First-principles data

With DFT-PBEsol, we obtain for RuCo5 (P-62m) a density of states within about 0.2 eV of the Fermi level of 1.472 states/eV per atom, a spin polarisation near the Fermi level of 13.60 %, a largest spin moment on one atom of 1.285 μB, a magnetocrystalline anisotropy (positive for an easy axis) of -0.020 meV/atom, a magnetocrystalline anisotropy per volume (positive for an easy axis) of -0.293 MJ/m³ and an orbital moment of the most magnetic element of 0.045 μB.